First-principles data

formula  symmetry  system  observed  method  remark  result
FeCo5  P-6m2  (11-20) surface, 6.1 Å film  -  r2SCAN  -  density of states within about 0.2 eV of the Fermi level 0.764 states/eV per atom; largest spin moment on one atom 3.074 μB
1T-HfSe2  -  point defect P_Se, doped with 25% phosphorus  -  PW91  -  calculated gap between filled and empty levels 0.000 eV
BaZrO3  P63/mmc, #194  point defect P_O (6-fold site), 1-in-18 replacement  undoped BaZrO3 (cubic perovskite, Pm-3m): band gap = 5.3 eV  r2SCAN  -  calculated widest gap near the Fermi level 1.272 eV; calculated gap between filled and empty levels 0.000 eV
Ti2SiO6  C2  -  -  PBE  -  mean distance from Si to its 4 nearest neighbours 1.636 Å; mean distance from Ti to its 4 nearest neighbours 1.818 Å
Ta2Si  I4/mcm, #140  neutral point defect V_Si, supercell size: 24 atoms, chemical potential limit: Ta-rich  -  PBEsol  -  formation energy 1.82 eV
SnPb3Ge4Si4  P1  -  -  PBEsol  -  mean distance from Pb to its 4 nearest neighbours 2.905 Å
orthorhombic ZnSiN2  -  (010)-oriented surface, 15.6 Å slab  -  PBEsol  -  mean distance to the nearest neighbour 1.792 Å; distance between the film's outermost nuclei 14.49 Å; shortest distance between two atoms 1.652 Å
MgSn2PbO4  I4mm, #107  -  -  r2SCAN+D3(BJ)  doubtful: it includes the strain energy of another functional's geometry  energy of mixing from Sn3PbO4 and Mg3PbO4 in the I4mm structure -1.641 meV/atom